Compound	Case	Functional	Remark	Result
W_Mo with an adjacent S vacancy in freestanding single-layer 2H-MoS2	-	hybrid DFT (HSE06)	a lower bound, as the guest's own compounds aren't counted; not checked against measurements	formation energy in charge state 0, Mo-rich conditions, with W in equilibrium with bcc W 1.62 eV; formation energy in charge state 0, S-rich conditions, with W in equilibrium with bcc W 0.16 eV
second intermediate in the aqueous cleavage of the Si-Ge bond of Si(OSiH3)3-GeH3 (a cluster model of SiGe under its native oxide) by HF	3 further explicit waters, etchant at 1 mol/L, associative path; at this point: with the bond broken and a new group on the center	ωB97M-V/SMD//B3LYP-D4	a structure keeps a stray imaginary mode	net atomic charge of the silicon centre from intrinsic atomic orbitals 2.00 e; IAO charge q(Ge) of the leaving atom -0.29 e; Si–F Wiberg index for the newly created bond 0.63
gas-phase reaction Ru(CO)4(NMe3) → Ru(CO)3(NMe3) + CO	-	a collision-limit estimate on r²SCAN-D4//PBE0-D3(BJ)	not checked against measurements	log10 k∞ (s⁻¹), upper bound, 200 °C 4.2; log10 k∞ (s⁻¹), upper bound, 300 °C 6.7; log10 k∞ (s⁻¹), upper bound, 400 °C 8.5
gas-phase reaction InMe2(tBu) → InHMe2 + Me2C=CH2	-	CCSD(T)//PBE0-D3(BJ)	not checked against measurements	298 K reaction enthalpy 73.2 kJ mol⁻¹
a stack of SiO2 on Si0.75Ge0.25(110) strained to Si	interface 2	HISS	one small model of the interface; the same calculation in HSE06 missed its lab check	height of the Si0.75Ge0.25 valence band maximum above that of amorphous SiO2 4.39 eV; CB offset for electrons in Si0.75Ge0.25 at the barrier of amorphous SiO2, EC(a-SiO2) − EC(Si0.75Ge0.25) 3.00 eV
HCl on an amorphous InGaZnO4 film surface with [OH] = 6.9 nm⁻²	coverage 0.86 per nm², reacted: split into Cl (on In) and H (on O), 1 Cl-H bond opened	rev-vdW-DF2//r²SCAN+rVV10	not checked against measurements; one small patch, and a learned potential made the glass; the surface is metastable, as it has a lower form; other products may be lower	reactive adsorption energy E_ads vs. gas-phase adsorbate (more negative = stronger binding) -1.40 eV
bare β-Si3N4(0001)	C atom (in C2H3O; bonded to O and C, and to N of the surface) of reacted acetic acid (split into C2H3O (on N and Si) and OH (on Si)), coverage 0.67 per nm²	HSE06 ΔSCF on r²SCAN+rVV10 geometries	its lab check passed, but had no case like this; the surface is metastable, as it has a lower form; other products may be lower; less sure, as electrons probably drifted into a level that the hole pulls down	C 1s binding energy (referenced to the vacuum level of the adsorbate-free surface, calibrated to one measured line) 294.45 eV
gaseous Si(SiCl3)Cl	name: chloro(trichlorosilyl)silicon	ωB97M-V without VV10//ωB97X-D3(BJ)	-	total dipole moment 1.62 D